Crystal; Space group; Case; Theory; Average Poisson strain [%]
Ba₂TiNbS₆; #164; uniaxially strained by -0.8% along [1-100]; PBEsol; 0.190